DFT results

Within PBE0-D3(BJ), the gas-phase reaction Al(Me-amd)Cl2 → AlCl2 + Me-amd (Me-amd: N,N'-dimethylacetamidinate) (remark: not checked against measurements) is found to have a reaction enthalpy at 298 K of 498.5 kJ/mol and a reaction entropy at 298 K and 1 bar of 186 J/(mol K).

Within ωB97M-V//PBE0-D3(BJ) in PySCF, the gas-phase reaction AlH(CH3)Cl → Al(CH3)Cl + H (remark: not checked against measurements) is found to have a reaction enthalpy at 298 K of 357.5 kJ/mol.

Within CCSD(T)//PBE0-D3(BJ), the gas-phase reaction Ir(acac)(cod) + NH3 → Ir(NH2)(cod) + Hacac (acac: acetylacetonato, cod: 1,5-cyclooctadiene) (remark: not checked against measurements; a species has a lower, rearranged form) is found to have a reaction enthalpy at 298 K of 184.1 kJ/mol.

the gas-phase reaction Si(CH3)3(OCH(CH2N(CH3)2)(CH3)) → Si(CH3)3(OCH(CH2NCH3)(CH3)) + CH3 was studied in optB88-vdW//PBE0-D3(BJ) (remark: not checked against measurements), where its reaction enthalpy at 298 K equals 309.4 kJ/mol.

Within r²SCAN+rVV10//PBE0-D3(BJ), the gas-phase reaction SiBr2Cl2 → SiBr2Cl + Cl (remark: not checked against measurements) is found to have a reaction enthalpy at 298 K of 431.9 kJ/mol.

the exchange reaction MoO2I2(g) + AlCl3(g) → MoO2ClI(g) + AlCl2I(g) was studied in CCSD(T)//ωB97X-D3(BJ) (remark: not checked against measurements), where its reaction enthalpy at 298 K equals 18.5 kJ/mol.

Within CCSD(T)//ωB97X-D3(BJ), the gas-phase conversion of ScBr3 to Sc(CH3O)Br2 via protonolysis by CH3OH with release of HBr (remark: the same calculation in ωB97M-V missed its lab check on transition metals' reaction enthalpies) is found to have a reaction enthalpy at 298 K of 7.5 kJ/mol.

Within PW6B95-D3(BJ)//ωB97X-D3(BJ), the gas-phase oxidative addition Ir(EtCp) + CH4 → IrH(EtCp)(CH3) (remark: the same calculation in ωB97M-V missed its lab check on transition metals' reaction enthalpies; strong spin-orbit coupling is left out) is found to have a reaction enthalpy at 298 K of -209.4 kJ/mol.